r2SCAN+U run on triclinic F4MnO2Sb [P1] finished: calculated minimum direct band gap = 1.96 eV
r²SCAN run on hexagonal AlB4Mo [P6/mmm] finished: G = 145 GPa, elastic modulus = 363 GPa